Simulation summary

formula & symmetry & case & theory & remark & result \\
\hline
α-cristobalite SiO₂(101) with single silanols (one OH per surface Si) at 4.9 per nm² & - & reaction O-Hf(NEt2)3* + H → O-Hf(NEt2)2* + HNEt2 (ligand's removal by a hydrogen atom; following O-H* + Hf(NEt2)4 → O-Hf(NEt2)3* + HNEt2; the grafted Hf is bonded to one O and one OH of the surface), 1.63 nm² supercell & r²SCAN+rVV10 & - & ZPE(TS) − ZPE(initial state of the path) 0.04 eV; ZPE(TS) − ZPE(separated reactants) 0.04 eV; ZPE correction to the reaction energy, separated reactants → separated products 0.31 eV \\
wurtzite CdSe & P6₃mc & palladium in an interstitial position & r²SCAN+rVV10 with HSE06 band edges & a lower state may be missing; a further charge may be stable & lowest stable net charge 0.00 e \\
clean θ-phase TaN(0001) surface with tantalum termination & - & etch step SF6(g) → 3 F (each on 1 Ta) + SF3 (near the surface, with no covalent bond to it), where the SF3 is held as a cation (SF6 breaking its S-F bond), 0.89 nm² supercell & r²SCAN+rVV10 & the surface is metastable, as it has a lower form & ZPVE correction to the activation barrier from the adsorbed state -0.09 eV \\
vacancy-compensated Li-doped zinc-blende ZnO (8.33% of cation sites substituted, 4.17% of O sites vacant) & - & zero pressure, one Zn₄₄Li₄O₄₆ SQS & r²SCAN+rVV10 & - & cell volume per cation 23.46 Å3 \\
C occupying one O site near the interface between (001)-oriented bixbyite In₂O₃ and an amorphous Al₂O₃ overlayer & - & distance to interface 1: 6.2 Å, bixbyite In₂O₃ side & HISS & one site in one model; a nearby site is lower; a lower state of another sort isn't counted; includes a wider rearrangement of the stack; an unsure charge correction; its depth differs with its charge; the same calculation in HSE06 missed its lab check & ε(+6/+4) relative to the valence band maximum of bixbyite In₂O₃ 2.95 eV \\
the reaction N2O* → NO* + N* on Ir(111) precovered with 2.5 Me-amd per nm² & - & 1.61 nm² cell, Me-amd: N,N'-dimethylacetamidinate & rev-vdW-DF2 & the barrier may be too high, as the path starts above the reactants' lowest state & length of the breaking N-N bond at the TS 1.64 Å; abs(ν_imag) at the TS, rigid slab 290 cm⁻¹; net atomic Bader charges summed over the adsorbate in the transition state -1.16 e; ZPE correction to E_a,fwd -0.05 eV \\
SiH₂N(CH₃)₂* → N(CH₃)₂* + SiH₂* on the Ni/Si-terminated NiSi(010) surface (b < a < c) & - & - & RPBE//rev-vdW-DF2 & not checked against measurements & ΔE of reaction with adsorbates at infinite separation -0.11 eV \\
Sb₂Te₃ & - & Sb primary knock-on atom (PKA), tetradymite, 6 Te neighbours, 140 atoms, 0 K, r2SCAN+rVV10 lattice, kick direction [-1 0.13 0.87 0.07], 18° off the nearest bond, impact parameter 0.9 Å at the Te atom 2.8 Å downstream, one simulation after a 32.6 eV kick & r²SCAN molecular dynamics & - & PKA displacement at t = 864.06 fs 3.99 Å; PKA displacement at t = 1291.56 fs 3.86 Å \\